Simulation summary

B3LYP-D4/C-PCM with no outer waters predicts that aqueous [YF4(H2O)3]⁻ (distorted capped trigonal prismatic, singlet) has an O–H bond length for the most positively charged H of 0.970 angstrom, a ZPE of 201.7 kJ/mol and an yttrium coordination number (CN) of 7.
r2SCAN meta-GGA gives an O atom (bonded to 2 Ga and 1 Zn; 3.22 Å from the defect) at interstitial H (charge -1; as a hydroxyl; nearest metals Ga at 2.3 Å, Ga at 2.4 Å, Ga at 2.4 Å, Ga at 2.9 Å and Ga at 3.0 Å) in amorphous Ga-Zn oxide (Ga:Zn = 5:1) (remark: not checked against measurements; a learned potential made the glass; metals trap two of the electrons, and in HSE06 such forms are almost never as stable as charge +1; without the cell's charged background, about 0.2 eV higher per unit of positive charge; with the core hole its sign may differ) a ΔE$_{B}$(O 1s, initial state) with respect to the pristine-film O average of -0.06 eV and an initial-state O 1s core-level binding energy shift relative to the same atom in the defect-free structure of 0.08 eV.
optB88-vdW//rev-vdW-DF2 predicts that the overall reaction MoCl$_{5}$(g) + (13/8) Si$_{2}$H$_{6}$(g) = MoSi$_{2}$(s) + (5/4) SiCl$_{4}$(g) + (39/8) H$_{2}$(g) (remark: this method missed its lab check, putting depositions too far uphill) has an electronic energy of reaction of -4.64 eV, a free energy of reaction, ΔG$_{r}$, at 200 °C and a partial pressure of 1 bar for each gas of -6.22 eV, a free energy of reaction, ΔG$_{r}$, at 300 °C and a partial pressure of 1 bar for each gas of -6.51 eV and a free energy of reaction, ΔG$_{r}$, at 400 °C and a partial pressure of 1 bar for each gas of -6.81 eV.
r²SCAN on r²SCAN+rVV10 geometries gives a Cl atom (bonded to Ta of the surface; Cl-surface Ta 2.41 Å) of reacted Cl2 (split into 2 × Cl (on Ta)) on bare cubic TaN(100), distorted (coverage 0.65 per nm²) (remark: the thin slab distorts; the surface is metastable, as it has a lower form; other products may be lower) a Bader effective charge of chlorine in the ground state of -0.67 e, a QTAIM charge of Cl in the presence of the core hole, including the hole's charge of -0.01 e and an extra electrons in the adsorbate's Bader volumes with the core hole relative to the ground state (overestimate of charge transfer) of 0.38.
r2SCAN meta-GGA predicts that an In atom (bonded to 5 O; 3.69 Å from the defect) at an O vacancy (charge 0; the missing O was bonded to 1 In and 3 Zn; nearest metals Zn at 1.7 Å, In at 1.9 Å, Zn at 2.1 Å, Zn at 2.4 Å and Zn at 3.2 Å) in In-Zn-O in the amorphous phase (In:Zn at. ratio 1:3) (remark: not checked against measurements; a learned potential made the glass; it may ionize in a larger cell; with the core hole its sign may differ) has a ΔE$_{B}$(In 1s, initial state) with respect to the pristine-film In average of -0.17 eV and an initial-state In 1s core-level binding energy shift relative to the same atom in the defect-free structure of 0.11 eV.
harmonic transition-state theory on optB88-vdW//rev-vdW-DF2 predicts that CH$_{2}$CHCH$_{2}$O(a) → CH$_{2}$CHCH$_{2}$(a) + O(a) on the Cu(111) facet (remark: the same calculation in rev-vdW-DF2 missed its lab check on barriers) has a log₁₀ of the forward rate constant k$_{f}$ (s⁻¹) at 200 °C of 5.7, a log₁₀ of the forward rate constant k$_{f}$ (s⁻¹) at 300 °C of 7.0, a log₁₀ of the forward rate constant k$_{f}$ (s⁻¹) at 400 °C of 7.9 and a log10 k$_{b}$ (s⁻¹ per site, unit coverages) at 300 °C of 8.4.
RPBE//rev-vdW-DF2 predicts that an adlayer of atomic Br on Rh(111) (1.01 nm² cell) (remark: lies above a mixture of thinner and denser layers in rev-vdW-DF2) has a mean reaction energy per adsorbate for forming the adlayer from Br$_{2}$(g), at 9.9 nm⁻² of -0.69 eV.
r2SCAN meta-GGA predicts that a Ga atom (bonded to 4 O; to 5 O without the defect; 3.25 Å from the defect) at an O vacancy holding one H (charge +1; as H on metal; the missing O was bonded to 2 In and 2 Ga; nearest metals Ga at 1.8 Å, Ga at 2.2 Å, In at 2.3 Å, In at 2.7 Å and Ga at 3.5 Å) in In-Ga-O in the amorphous phase (In:Ga at. ratio 1:2) (remark: not checked against measurements; a learned potential made the glass; includes a lasting rearrangement of the glass; without the cell's charged background, about 0.2 eV higher per unit of positive charge; with the core hole its sign may differ) has a ΔE$_{B}$(Ga 1s, initial state) with respect to the pristine-film Ga average of 0.08 eV and an initial-state Ga 1s core-level binding energy shift relative to the same atom in the defect-free structure of 0.55 eV.
PW6B95-D3(BJ)//ωB97X-D3(BJ) predicts that the gas-phase oxidative addition Pt(CH3)2(CO)2 + HCl → PtH(CH3)2Cl(CO)2 (remark: the same calculation in ωB97M-V missed its lab check on transition metals' reaction enthalpies; the path may end in a higher isomer of the product) has an enthalpy change of the reaction at 298 K of 28.9 kJ/mol.
transition-state theory on r²SCAN+rVV10 predicts that the reaction N-[C3H7Cl2Si]* + MoO2Cl2 → N-MoOCl2(O[C3H7Cl2Si])* at a full inhibitor layer of trichloro(propyl)silane (bound by Si(nPr)Cl3 + H* → SiC3H7Cl2* + HCl; 2.6 per nm²) on amorphous Si$_{3}$N$_{4}$ surface with 4.3 NH$_{2}$ nm⁻² and 4.3 NH nm⁻² (in-plane cell area 1.16 nm², pressure of the gas 10 Pa) (remark: not checked against measurements; its edge-sharing tetrahedra may be unusually reactive; one patch of a glass that a learned potential made; the slab has a lower form; the top may be a constrained point on the way into the layer; with estimated vibrations) has a log10(ν / s⁻¹) of the reaction out of the adsorbed state at 400 °C of 12.4 and a base-10 logarithm of the unimolecular rate constant from the adsorbed state in s⁻¹ at 400 °C of -4.8.
PBE0-D3(BJ)//ωB97M-V gives the gas-phase reaction Ni(dmap)2 → NiH(dmap) + CH3N(CH3)CH2C(CH3)O (dmap: 1-dimethylamino-2-propoxide) (remark: the same calculation in ωB97M-V missed its lab check on main-group barriers; the saddle lies below the separated products; a ground state's spin is unsure; the products need a change of spin) a single-step activation enthalpy at 298 K of 153.1 kJ/mol.
r2SCAN meta-GGA gives interstitial F next to interstitial H in zinc-blende SiGe (F-43m) (an ordered alloy, charge 0, C3v symmetry, local vibrational mode: the 5th highest of 5, in a phonon gap) (remark: its lab check passed, but had no case like this) a vibrational frequency in the harmonic approximation of 263 cm-1 and a harmonic LVM frequency ω with one ³⁰Si instead of ²⁸Si at a distance of 1.70 Å from the defect F atom of 260 cm-1.
transition-state theory on r²SCAN+rVV10 gives the reaction WCl5 → WCl4* + Cl* at a full inhibitor layer of bis(dimethylamino)dimethylsilane (bound by SiMe2(NMe2)2 → SiC4H12N* + C2H6N*; 1.3 per nm²) on W (110), bare (in-plane cell area 1.48 nm², pressure of the gas 10 Pa) (remark: not checked against measurements; from a constrained structure, not a true saddle; the rate leaves out the wait in a deeper state, so may be far too fast; the top may be a constrained point on the way into the layer; with estimated vibrations) a log10 of the rate constant of the reverse reaction in s⁻¹ at 400 °C of -4.8 and a decadic logarithm of the reaction probability per incident molecule at 400 °C of 0.0.
RPBE-D3//r²SCAN+rVV10 predicts that hexafluoroacetylacetone (enol) adsorbed on Si(100)-(2×1), with one OH and one H on each dimer, and every OH on the same side of the row (intact molecule, surface coverage 0.85 nm^-2) (remark: not checked against measurements; at best metastable, as a reacted form is lower in r2SCAN+rVV10) has an adsorption energy E$_{ads}$ (negative = exothermic) of -0.50 eV.
LAK + Boltzmann transport with a constant relaxation time gives ZrBe$_{5}$ (P6/mmm, No. 191) (r2SCAN lattice parameters and atomic positions) (remark: the same calculation in r2SCAN missed its lab check on Hall coefficients for a constant mean free path) an ordinary Hall coefficient for B ∥ a and ω$_{cτ}$ ≪ 1 at 295 K (R$_{H}$ < 0 for electrons) of 7.02 ×10⁻¹⁰ m³/C, a weak-field ordinary Hall constant at 295 K for a c-axis field (positive if hole-like) of 11.6 ×10⁻¹⁰ m³/C and a directionally averaged low-field Hall coefficient R$_{0}$ at T = 295 K of 8.55 ×10⁻¹⁰ m³/C.
r²SCAN + T-matrix and Boltzmann transport predicts that the point defect Cu$_\text{i}$ in 4H-silicon carbide (polytype 4H, defect charge +1, defect conc. 1E20/cm3, excl. free-carrier scattering, directional avg.) (remark: this method missed its lab check on dopants that give free carriers; the defect's scattering is probably a little low) has a LTC at 300 K with a 20 nm boundary MFP of 25.5 W/(m K), a LTC at 300 K with a 100 nm boundary MFP of 55.1 W/(m K) and a LTC at 300 K with a 1000 nm boundary MFP of 93.8 W/(m K).